Calculated properties

At the LAK on r²SCAN geometries level, a Zn atom (bonded to 4 O; 3.91 Å from the defect) at an O vacancy holding one H (charge +1; as H on metal; the missing O was bonded to 1 In, 1 Ga and 1 Zn; nearest metals In at 1.9 Å, Ga at 2.3 Å, Zn at 2.4 Å, In at 2.8 Å and In at 3.4 Å) in InGaZnO₄ (amorphous) (remark: such values missed their lab check; a learned potential made the glass) shows a ⁶⁷Zn quadrupolar coupling constant C_Q of -14.8 MHz.

According to PBEsol on HSE06 geometries, interstitial H next to interstitial H in HfSiO4 in I41/amd (charge -1, spin 1/2, about C2 symmetry, nucleus: Hf with 8 O at 2.11 to 2.31 Å, 3.1 Å from the atom with the most spin, mean of 2 alike) (remark: this charge is never the stable one; the isotropic part lacks core polarization) has an isotropic component of the ¹⁷⁷Hf hyperfine tensor of 8.68 MHz and a ¹⁷⁷Hf anisotropic hyperfine parameter b (A∥ = a + 2b) of 0.38 MHz.